Computed values

crystal & space group & functional & result \\
\hline
BaLaPd$_{2}$Sb$_{2}$ & P$\bar{3}$m1, #164 & r²SCAN+rVV10 & mean Ba Bader volume 27.9 Å³; mean La Bader volume 22.5 Å³; mean Pd Bader volume 25.2 Å³; mean Sb Bader volume 32.0 Å³ \\
RbLiSO4 & P21/c & r2SCAN & mean Rb Bader volume 26.3 Å³; mean Li Bader volume 3.0 Å³; mean S Bader volume 3.5 Å³; mean O Bader volume 17.2 Å³ \\
MgZnIn$_{2}$F$_{6}$ & Fm$\bar{3}$m, #225 & r2SCAN & mean Mg Bader volume 4.6 Å³; mean Zn Bader volume 8.6 Å³; mean In Bader volume 22.5 Å³; mean F Bader volume 13.2 Å³ \\
Ti$_{4}$Rh$_{3}$Pd$_{2}$ & C2/m, #12 & r2SCAN & mean Ti Bader volume 9.8 Å³; mean Rh Bader volume 19.7 Å³; mean Pd Bader volume 18.6 Å³ \\
Fe2AlSi & Pm-3m & r2SCAN & mean Fe Bader volume 13.9 Å³; mean Al Bader volume 4.5 Å³; mean Si Bader volume 10.7 Å³ \\
AgAsOS & P2$_{1}$, #4 & r2SCAN & mean Ag Bader volume 22.7 Å³; mean As Bader volume 19.0 Å³; mean O Bader volume 15.9 Å³; mean S Bader volume 25.3 Å³ \\
Zr$_{2}$Au & C2/m, #12 & r2SCAN & mean Zr Bader volume 18.9 Å³; mean Au Bader volume 25.3 Å³ \\
manganese(II) tantalate & Pbcn, #60 & r²SCAN+U & mean Mn Bader volume 9.8 Å³; mean Ta Bader volume 9.1 Å³; mean O Bader volume 12.8 Å³ \\
ScAl$_{7}$ & Fm$\bar{3}$m, #225 & r2SCAN & mean Sc Bader volume 11.3 Å³; mean Al Bader volume 17.5 Å³ \\
LaSc$_{3}$Se$_{6}$ & P2$_{1}$/m, #11 & r2SCAN & mean La Bader volume 21.0 Å³; mean Sc Bader volume 11.1 Å³; mean Se Bader volume 31.4 Å³ \\
Li$_{2}$AgBrCl$_{2}$ & Cmc2$_{1}$, #36 & r2SCAN & mean Li Bader volume 3.7 Å³; mean Ag Bader volume 23.8 Å³; mean Br Bader volume 38.7 Å³; mean Cl Bader volume 35.2 Å³ \\
TiNiRuRh & Pmmm, #47 & r2SCAN & mean Ti Bader volume 8.8 Å³; mean Ni Bader volume 11.8 Å³; mean Ru Bader volume 15.9 Å³; mean Rh Bader volume 16.1 Å³ \\
Ca$_{2}$Rh$_{5}$ZnP$_{2}$ & P4/mbm, #127 & r2SCAN & mean Ca Bader volume 11.7 Å³; mean Rh Bader volume 18.5 Å³; mean Zn Bader volume 14.2 Å³; mean P Bader volume 13.0 Å³ \\
Rb$_{2}$GeW$_{3}$O$_{12}$ & C2, #5 & r2SCAN & mean Rb Bader volume 28.3 Å³; mean Ge Bader volume 5.8 Å³; mean W Bader volume 8.8 Å³; mean O Bader volume 14.4 Å³ \\
Cs$_{2}$UCd$_{2}$As$_{4}$ & C2/m, #12 & r²SCAN+rVV10 & mean Cs Bader volume 38.1 Å³; mean U Bader volume 20.8 Å³; mean Cd Bader volume 20.8 Å³; mean As Bader volume 33.0 Å³ \\
Cu3MoO5(SO4) & Pnma & r²SCAN+U & mean Cu Bader volume 10.0 Å³; mean Mo Bader volume 10.8 Å³; mean S Bader volume 3.4 Å³; mean O Bader volume 14.1 Å³ \\
ScAuAs2 & P4/nmm & r2SCAN & mean Sc Bader volume 11.2 Å³; mean Au Bader volume 19.2 Å³; mean As Bader volume 22.2 Å³ \\
HgNi2S3 & P-3m1 & r2SCAN & mean Hg Bader volume 22.3 Å³; mean Ni Bader volume 10.0 Å³; mean S Bader volume 19.8 Å³ \\
SrAgSF & P4/nmm, #129 & r2SCAN & mean Ag Bader volume 18.4 Å³; mean Sr Bader volume 17.1 Å³; mean S Bader volume 26.0 Å³; mean F Bader volume 13.8 Å³ \\
Ba$_{3}$Sc$_{2}$ZrO$_{9}$ & P$\bar{3}$m1, #164 & r2SCAN & mean Ba Bader volume 22.7 Å³; mean Sc Bader volume 8.1 Å³; mean Zr Bader volume 9.8 Å³; mean O Bader volume 14.1 Å³ \\
CuRb$_2$HCl$_6$ & I4/mmm & r²SCAN+rVV10 & mean Rb Bader volume 27.5 Å³; mean Cu Bader volume 10.5 Å³; mean H Bader volume 2.4 Å³; mean Cl Bader volume 28.9 Å³ \\
La2Ni4AlSi & P-3m1 & r2SCAN & mean La Bader volume 22.8 Å³; mean Ni Bader volume 17.5 Å³; mean Al Bader volume 9.7 Å³; mean Si Bader volume 18.3 Å³ \\
Cs$_{8}$Sb$_{2}$Te & Immm, #71 & r²SCAN+rVV10 & mean Cs Bader volume 41.7 Å³; mean Sb Bader volume 67.8 Å³; mean Te Bader volume 65.0 Å³ \\
Sc2Pd3Cu2 & C2/m & r2SCAN & mean Sc Bader volume 10.3 Å³; mean Pd Bader volume 18.7 Å³; mean Cu Bader volume 15.6 Å³ \\